We ran r²SCAN on Ba3Fe3N5 (P-1, triclinic) and found that its elastic constant C45 is 5.8 GPa, its elastic constant C46 is -5.1 GPa and its elastic constant C56 is -4.5 GPa.